DFT results

Task: estimate the r2SCAN+rVV10 result for the band of the Hf-Cl stretch of Cl bonded to Hf (the higher in wavenumber of 2 such; one mode per cell) at the reacting site after the step Si-O-H* + HfCl4 → Si-O-HfCl3* + HCl (earlier: SiCl4 binds at O-H and loses Cl as HCl, then H2O replaces the grafted group's Cl with OH, releasing HCl (three times)) on low-cristobalite SiO2(101) (single-silanol coverage: 4.9 nm⁻²) (simulation cell of 1.6 nm²) (remark: not checked against measurements; the product may have lower forms; less sure, as it couples to atoms that were held).
Answer: infrared intensity (per cell, field normal to the surface) 40 km/mol